First-principles data

Task: estimate the PBEsol result for monoclinic Pt2La3CaSi2 (Cm).
Answer: average DOS within approximately ±0.4 eV of the Fermi level 0.772 states/eV per atom and relative energy E_rel (reference: Pm ordering) 3.915 meV per atom

Q: What does rev-vdW-DF2 give for rhombohedral Ge3Si6C5 (R3m) (external pressure of 1 GPa)?
A: The average DOS within approximately ±0.4 eV of the Fermi level is 0.298 states/eV per atom.

Q: What does SCAN give for YC12 (Fm-3m)?
A: The average DOS within approximately ±0.4 eV of the Fermi level is 0.282 states/eV per atom.

Task: estimate the SCAN result for orthorhombic Al6Ni5 (Immm).
Answer: average DOS within approximately ±0.4 eV of the Fermi level 0.389 states/eV per atom

Q: What does r2SCAN give for LiScPdGe (P-43m) (-0.5% biaxial strain in the (111) plane) (remark: doubtful: the cells may differ in a second way, such as a distortion that only some of them made, so their differences needn't come from the stated change)?
A: The average DOS within approximately ±0.4 eV of the Fermi level is 0.438 states/eV per atom.

Task: estimate the PBEsol result for trigonal Pb4GeSi7 (P3m1) (external pressure of 4 GPa).
Answer: average DOS within approximately ±0.4 eV of the Fermi level 0.429 states/eV per atom

Q: What does r2SCAN give for monoclinic V4S2Te3Se3 (Pm)?
A: The average DOS within approximately ±0.4 eV of the Fermi level is 0.355 states/eV per atom, the spin polarization P close to the Fermi level is 6.83 % and the largest on-site spin moment is 1.171 Bohr magnetons.

Q: What does LDA give for Pd2SeS3 (P21)?
A: The average DOS within approximately ±0.4 eV of the Fermi level is 0.179 states/eV per atom.

Task: estimate the optB86b-vdW result for orthorhombic WGe2 (Pnma).
Answer: average DOS within approximately ±0.4 eV of the Fermi level 0.142 states/eV per atom

Q: What does PBEsol give for monoclinic Ni2Ru2CoRh (Cm) (external pressure of 8 GPa)?
A: The average DOS within approximately ±0.4 eV of the Fermi level is 1.399 states/eV per atom, the spin polarization P close to the Fermi level is -6.47 % and the largest on-site spin moment is 1.264 Bohr magnetons.

Task: estimate the r2SCAN result for orthorhombic AlZnAg2Te4 (Fmm2).
Answer: average DOS within approximately ±0.4 eV of the Fermi level 0.426 states/eV per atom and relative energy E_rel (reference: I-4 ordering) -2.154 meV per atom

Task: estimate the PBEsol result for monoclinic Mn6S4SeTe (Cm) (under uniaxial strain of +0.5% in the [001] direction) (remark: not the ground state).
Answer: average DOS within approximately ±0.4 eV of the Fermi level 0.628 states/eV per atom, spin polarization P close to the Fermi level -21.61 %, largest on-site spin moment 4.186 Bohr magnetons, strain energy 0.051 meV per atom and applied uniaxial stress (σ > 0 for tension) 0.192 GPa

Task: estimate the r2SCAN result for monoclinic Mo2Ta4ZrHfC6 (Pm).
Answer: average DOS within approximately ±0.4 eV of the Fermi level 0.260 states/eV per atom

Q: What does r2SCAN give for Rb2CrCl2Br2 (I4/mmm) (spins alternating (001) planes)?
A: The average DOS within approximately ±0.4 eV of the Fermi level is 0.136 states/eV per atom and the largest on-site spin moment is 3.588 Bohr magnetons.

Q: What does rVV10 give for trigonal ReMoNb2S8 (P3m1)?
A: The average DOS within approximately ±0.4 eV of the Fermi level is 0.529 states/eV per atom and the largest on-site spin moment is 0.140 Bohr magnetons.

Q: What does r2SCAN give for trigonal Cu5MgS5Se (P3m1) ((0001) in-plane biaxial strain of +1.5%)?
A: The average DOS within approximately ±0.4 eV of the Fermi level is 0.683 states/eV per atom, the strain energy is 3.143 meV per atom and the mean in-plane stress (negative in compression) is 1.856 GPa.

Q: What does r2SCAN+rVV10 give for trigonal VWSTe3 (P3m1)?
A: The average DOS within approximately ±0.4 eV of the Fermi level is 0.226 states/eV per atom, the spin polarization P close to the Fermi level is 11.74 % and the largest on-site spin moment is 1.157 Bohr magnetons.

Q: What does optPBE-vdW give for rhombohedral Al7Ta6 (R-3m)?
A: The average DOS within approximately ±0.4 eV of the Fermi level is 0.608 states/eV per atom.

Q: What does PBEsol give for monoclinic Ni3PdZr2HfSb4 (Pm) ((001) in-plane biaxial strain of -0.8%)?
A: The average DOS within approximately ±0.4 eV of the Fermi level is 0.494 states/eV per atom, the strain energy is 1.323 meV per atom and the mean in-plane stress (negative in compression) is -1.384 GPa.

Q: What does LDA give for trigonal Al4Ti8CN3 (P-3m1) (under uniaxial strain of -2% in the [1-100] direction)?
A: The average DOS within approximately ±0.4 eV of the Fermi level is 0.437 states/eV per atom.

Q: What does LDA give for monoclinic SnNbHf2S8 (P2/m)?
A: The average DOS within approximately ±0.4 eV of the Fermi level is 0.273 states/eV per atom.

Q: What does PBEsol give for tetragonal CuAg2NTe4 (P-421m)?
A: The average DOS within approximately ±0.4 eV of the Fermi level is 0.512 states/eV per atom and the relative energy E_rel (reference: I-4 ordering) is 4.906 meV per atom.

Task: estimate the r2SCAN result for cubic MnCr4AgSe8 (F-43m) (biaxially strained by -2.4% in the (001) plane, cell otherwise fixed).
Answer: average DOS within approximately ±0.4 eV of the Fermi level 0.221 states/eV per atom, spin polarization P close to the Fermi level 81.92 % and largest on-site spin moment 4.049 Bohr magnetons

Q: What does PBEsol give for tetragonal Zn4Ni8Ti2ScZr (I4/mmm)?
A: The average DOS within approximately ±0.4 eV of the Fermi level is 0.754 states/eV per atom.

Q: What does r2SCAN+D3(BJ) give for Hf2ZrTaS8 (P3m1) (at 8 GPa)?
A: The average DOS within approximately ±0.4 eV of the Fermi level is 0.221 states/eV per atom.

Task: estimate the HSE06+D3(BJ) result for hexagonal NbTe2 (P-6m2) (under uniaxial strain of -2% in the [1-100] direction).
Answer: average DOS within approximately ±0.4 eV of the Fermi level 0.586 states/eV per atom, strain energy 3.715 meV per atom and applied uniaxial stress (σ > 0 for tension) -2.498 GPa

Q: What does r2SCAN give for monoclinic Sn4Co3 (C2/m) (magnetic ordering: ferromagnetic)?
A: The average DOS within approximately ±0.4 eV of the Fermi level is 0.741 states/eV per atom, the spin polarization P close to the Fermi level is -39.39 % and the largest on-site spin moment is 1.025 Bohr magnetons.

Task: estimate the r2SCAN+D3(BJ)+SOC result for Sb5GaP5As (Pmm2) (on the lattice of In5GaP5As).
Answer: average DOS within approximately ±0.4 eV of the Fermi level 0.470 states/eV per atom

Q: What does HSE03 give for cubic Ag12W (Im-3)?
A: The average DOS within approximately ±0.4 eV of the Fermi level is 0.430 states/eV per atom.

Task: estimate the LDA result for orthorhombic AlFe5Ti6 (Immm).
Answer: average DOS within approximately ±0.4 eV of the Fermi level 0.902 states/eV per atom

Q: What does vdW-DF-cx give for tetragonal AlIr6Fe (P4/mmm) (FM configuration)?
A: The average DOS within approximately ±0.4 eV of the Fermi level is 0.978 states/eV per atom, the spin polarization P close to the Fermi level is 14.48 % and the largest on-site spin moment is 2.313 Bohr magnetons.

Q: What does r2SCAN+D3(BJ) give for trigonal Ti2Hf3Se9Te (P3m1) (under uniaxial strain of -1.5% in the [11-20] direction) (remark: doubtful: the average over energy may be far from the value at the Fermi level itself, and can even change the other way)?
A: The average DOS within approximately ±0.4 eV of the Fermi level is 0.203 states/eV per atom.